According to transition-state theory on rev-vdW-DF2//r²SCAN+rVV10, the reaction MoCl5 → MoCl4* + Cl* at a full inhibitor layer of 1-hexyne (bound by BuCCH → C6H9* + ½ H2; 5.6 per nm²), less one molecule per cell, on bare TiN(100) (1.78 nm² cell, gas at 10 Pa) (remark: not checked against measurements; from a constrained structure, not a true saddle; the inhibitors move aside, over an unknown barrier; the top may be a constrained point on the way into the layer; with estimated vibrations) has a log10 of the reaction probability per collision (400 °C) of -0.9.